Computed values

Within rev-vdW-DF2, the reaction Rh(C2H4)2(Cp)* → Rh(C2H4)2* + (Cp)* on Rh(111) precovered with 7.6 CO per nm² (1.57 nm² cell) (remark: this method missed its lab check on clean surfaces' barriers; DFT didn't follow the whole path) is found to have an ETS − EIS, with the adsorbed reactant as initial state of 0.67 eV.

Within rev-vdW-DF2, *CC(O)CCHO → *CC(O)CCO + *H over Ir(100) (remark: this method missed its lab check) is found to have an ETS − EIS, with the adsorbed reactant as initial state of 1.06 eV.

the reaction MoO2(acac)2* → MoO2(CH3C(O)CC(CH3)O)(acac)* + H* on Mo(110) precovered with 4.6 O per nm² (1.75 nm² cell, acac: acetylacetonate) was studied in rev-vdW-DF2 (remark: this method missed its lab check on clean surfaces' barriers), where its ETS − EIS, with the adsorbed reactant as initial state equals 0.64 eV, its transition-state level on the energy profile, with the gas-phase reactant as zero equals -4.87 eV and its change in transition-state energy from the clean surface, with both energies relative to the gas equals 0.53 eV.

Within RPBE//rev-vdW-DF2, the reaction Mo(C6H6)2* → Mo(cyclo[CCHCHCHCHCH])(C6H6)* + H* on Si-terminated tetragonal MoSi2(112) precovered with 3.6 N(CH3)2 per nm² (1.65 nm² cell) (remark: the surface itself rearranges; the reactant is unbound in this method, so this means little) is found to have an ETS − EIS, with the adsorbed reactant as initial state of 2.87 eV.

Within RPBE//rev-vdW-DF2, the reaction SiH(CH3)3* → SiH(CH3)2* + CH3* on Ru(0001) precovered with 3.1 Me-amd per nm² (1.59 nm² cell, Me-amd: N,N'-dimethylacetamidinate) (remark: the barrier may be too high, as the path starts above the reactants' lowest state; the barrier may be too low, as DFT didn't follow the whole path; the reactant is unbound in this method, so this means little) is found to have an ETS − EIS, with the adsorbed reactant as initial state of 3.55 eV.

Within optB88-vdW//rev-vdW-DF2, the reaction Hf(CH3O)(MeCp)2(CH3)(NH3)* → Hf(CH3O)(MeCp)2(CH3)(NH2)* + H* on Hf/N-terminated HfN(100) (remark: the same calculation in rev-vdW-DF2 missed its lab check; the barrier may be too low, as DFT didn't follow the whole path; the barrier may be far too high, as the path may not begin at the reactant's lowest pose) is found to have an ETS − EIS, with the adsorbed reactant as initial state of 2.03 eV.

Within RPBE//rev-vdW-DF2, the reaction AlH3(N(CH3)3)* → AlH3* + N(CH3)3* on Al-terminated θ-CuAl2(001) precovered with 3.3 (Cp) per nm² (1.83 nm² cell) (remark: the surface itself rearranges; an adsorbed state may be short-lived; the barrier may be far too high, as the path may not begin at the reactant's lowest pose; the saddle has no imaginary mode on a rigid slab; the layer rearranges into a higher form than its reference, and a lower one may exist; the search may have missed a lower arrangement of the layer; the reactant is unbound in this method, so this means little) is found to have an ETS − EIS, with the adsorbed reactant as initial state of 1.33 eV.

the reaction W((CH3)3CN)2(N(CH3)2)2* → W((CH3)3CN)(N(CH3)2)2* + (CH3)3CN* on Si-terminated tetragonal WSi2(112) was studied in r2SCAN+rVV10//rev-vdW-DF2 (remark: the same calculation in rev-vdW-DF2 missed its lab check), where its ETS − EIS, with the adsorbed reactant as initial state equals 2.29 eV and its transition-state level on the energy profile, with the gas-phase reactant as zero equals -1.32 eV.